transition-state theory on rev-vdW-DF2//r2SCAN+rVV10 predicts that the reaction [C6H6N]* + RuCpEt(CO)2 → Et* + [C6H6N]Ru(C5H5)(CO)2 (RuCpEt(CO)2 = dicarbonyl(cyclopentadienyl)(ethyl)ruthenium) at a full inhibitor layer of aniline (bound by aniline → C6H6N* + ½ H2; 5.4 per nm²) on pristine Cu(111) (at a gas pressure of 10 Pa, in a 1.48 nm² simulation cell) (remark: not checked against measurements; a surface atom is drawn up, over an unknown barrier; an inhibitor lifts off the surface, over an unknown barrier; from a constrained structure, not a true saddle; the final products' energy is unknown; with estimated vibrations) has a log10 of the site-normalised net rate (s⁻¹) at 150 °C, parallel reactions not considered of -36.0, a log10 of the site-normalised net rate (s⁻¹) at 250 °C, parallel reactions not considered of -29.4 and a log10 of the site-normalised net rate (s⁻¹) at 350 °C, parallel reactions not considered of -25.0.

transition-state theory on r2SCAN+rVV10 gives the reaction Ru(acac)3 → C15H20O6Ru* + H* (by C-H scission; Ru(acac)3 = tris(acetylacetonato)ruthenium) at a full inhibitor layer of butanethiol (bound by BuSH → C4H9S* + ½ H2; 5.7 per nm²) on bare Ru(0001) (1.57 nm² cell, gas at 10 Pa) (remark: not checked against measurements; a surface atom is drawn up, over an unknown barrier; from a constrained structure, not a true saddle; with estimated vibrations) an Arrhenius activation energy of the surface reaction starting from the adsorbed state at 250 °C of 4.06 eV, a log10 A (s⁻¹), reaction from the adsorbed state, 250 °C of 9.0, a log10 of the surface reaction rate constant relative to the adsorbed state, k in s⁻¹, T = 250 °C of -30.1 and a log10 of the reaction probability at 250 °C of -43.4.

HSE06-D3(BJ)//r2SCAN+rVV10 gives the reaction [C6H5O3P]H* + Hf(NMe2)4 → [C6H5O3P]Hf(NMe2)3* + HNMe2 (Hf(NMe2)4 = tetrakis(dimethylamido)hafnium) at a full inhibitor layer of phenylphosphonic acid (bound by PhPO3H2 + OH* → PC6H5O3* + H* + H2O; 3.3 per nm²), less one molecule per cell, on a-HfO<sub>2</sub> with a surface OH coverage of 6.7 per nm² (simulation cell cross-section 1.19 nm²) (remark: not checked against measurements; one patch of a glass that a learned potential made; the reference layer relaxed to a lower form) a reaction energy before product desorption, relative to the separated reactants of -2.04 eV and a net reaction energy with reactants and products at infinite separation of -1.99 eV.

transition-state theory on rev-vdW-DF2//r2SCAN+rVV10 predicts that the reaction Hf(MeCp)2Me2 → C14H19Hf* + H* (by C-H scission; Hf(MeCp)2Me2 = dimethylbis(methylcyclopentadienyl)hafnium) at a full inhibitor layer of acetic acid (bound by AcOH → C2H3O2* + ½ H2; 7.4 per nm²) on bare W(110) (1.48 nm² cell, gas at 10 Pa) (remark: not checked against measurements; from a constrained structure, not a true saddle; its electronic state is in doubt; the inhibitors move aside, over an unknown barrier; with estimated vibrations) has an Arrhenius activation energy of the surface reaction starting from the adsorbed state at 250 °C of 4.66 eV and a log10 of the surface reaction rate constant relative to the adsorbed state, k in s⁻¹, T = 250 °C of -33.6.

transition-state theory on rev-vdW-DF2//r2SCAN+rVV10 gives the reaction C4H7O* + H2O → butanal + OH* at a full inhibitor layer of butanal (bound by butanal → C4H7O* + ½ H2; 5.6 per nm²) on bare TiN(100) slab (at a gas pressure of 10 Pa, in a 1.78 nm² simulation cell) (remark: r2SCAN+rVV10 missed its lab check on layers' densities and losses; other bonds change too) a log10(k_−1/s⁻¹) for the reverse step at 250 °C of 7.3, an Arrhenius-form activation energy for release of the gaseous product from the surface at 250 °C of 0.94 eV and a common logarithm of k<sub>des</sub> in s⁻¹ for the volatile product at 250 °C of 11.0.

transition-state theory on ωB97M-V//r2SCAN+rVV10 gives the reaction Mo(CO)3(cht·H)* + H2 → MoH(CO)3* + cht·H2 on methylated amorphous SiO2 (a model of SiOCH), with 2.8 Si-CH3 and 1.4 OH per nm², carrying the product of O-H* + Mo(cht)(CO)3 → O-Mo(CO)3(cht·H)* (at a gas pressure of 10 Pa, in a 1.45 nm² simulation cell) (remark: not checked against measurements; a higher saddle may lie on the way; one patch of a glass that a learned potential made; the precursor's own reaction is doubtful; the slab may have a lower form; with estimated vibrations) a log10 of the site-normalised net rate (s⁻¹) at 150 °C, parallel reactions not considered of -11.6, a log10 of the site-normalised net rate (s⁻¹) at 250 °C, parallel reactions not considered of -9.0, a log10 of the site-normalised net rate (s⁻¹) at 350 °C, parallel reactions not considered of -7.2 and a log10 of the site-normalised net rate (s⁻¹) at 450 °C, parallel reactions not considered of -5.9.

r2SCAN+rVV10 gives the reaction [C4H9O3P]* + Ru(tmm)(CO)3 → [C4H9O3P]Ru(tmm)(CO)2* + CO (Ru(tmm)(CO)3 = tricarbonyl(trimethylenemethane)ruthenium) at a full inhibitor layer of butylphosphonic acid (bound by BuPO3H2 → PC4H10O3* + H*; 2.8 per nm²), less one molecule per cell, on wurtzite CoO(0001) with 5.7 bridging OH per nm² (a model of cobalt's native oxide) (1.40 nm² cell) (remark: not checked against measurements; an unconfirmed saddle) a transition-state energy referenced to the reactants at infinite separation of 1.07 eV and an activation barrier relative to the adsorbed state of 2.04 eV.

transition-state theory on rev-vdW-DF2//r2SCAN+rVV10 gives MoCl5 adsorbed on a full inhibitor layer of FC6H4NH2 (bound by FC6H4NH2 → C6H5NF* + ½ H2; 2.6 per nm²), less one molecule per cell, on bare Mo(110) (1.54 nm² cell, gas at 10 Pa) (remark: not checked against measurements; its electronic state is in doubt; with estimated vibrations) a base-10 logarithm of the equilibrium fractional coverage of the intact adsorbate at 400 °C, without reactions of 0.0.